Crystal; Symmetry; Method; Remark; net spin moment [μB per atom]
Cu2YSi2; P4/nmm; r²SCAN; -; 0.00
Tb2Ni2In; Cmmm; r²SCAN; 4f moments left out; 0.00
Ni4SiB; P21/m; r²SCAN; -; 0.00
CuIn4; Im-3m; r2SCAN+rVV10; -; 0.00